1. pyrochlore scandium pyrogermanate: DFT (r2SCAN) electronic permittivity by r2SCAN 4.40
2. rutile manganese dioxide: DFT (r2SCAN) density 5.25 g/cm³, energy above competing phases -98 meV/atom, cohesive energy 4.98 eV/atom; vs experimental value: density 5.08 g/cm³ (tetragonal, 298 K), cohesive energy 4.4716 eV per atom (tetragonal, 0 K)